Calculated properties

* Nb2 Ta3 Te4 (Cm): PBEsol bulk modulus 103 GPa
* C3 Cr1 Ta1 Zr1 (Imm2), (010)-oriented surface, 4.5 Å thick layer: HSEsol net moment 0.49 μB per atom
* Fe3 Ni5 (Cmmm): WC density of states within about 0.4 eV of the Fermi level 0.839 states/eV per atom, spin polarisation near the Fermi level -51.79 %, largest spin moment on one atom 2.740 μB
* Bi1 Mg2 O6 Y1 (R3), neutral Y vacancy (V_{Y}), 40-atom cell, chemical potentials of the pure elements: optB86b-vdW (remark: doubtful: it includes the strain energy of another functional's geometry) defect formation energy 13.87 eV
* rock-salt PbSe (Fm-3m), Y incorporated on the Pb sublattice (Y_{Pb}), 1 out of 16: PET-OMat-S (machine-learned potential) substitution energy -2.93 eV
* TaNbO5 (C2): optB88-vdW calculated widest gap near the Fermi level 2.728 eV, calculated gap between filled and empty levels 2.728 eV
* C3 N4 Ti2 W5 (P3m1): r2SCAN lattice constant a 2.894 Å, lattice constant c 19.73 Å
* P1 S3 Zn1, sheet: r2SCAN ionization potential 6.72 eV